First-principles data

## LaCa3Te4 [Cmmm], fixed Ca3LaSe4 cell
DFT (r2SCAN) results
DOS within ~0.2 eV of E_F: 0.222 states/eV per atom

## MnW5 [Cmmm]
hybrid DFT (HSE06) results
remark: doubtful
heat of formation: 0.21 eV per atom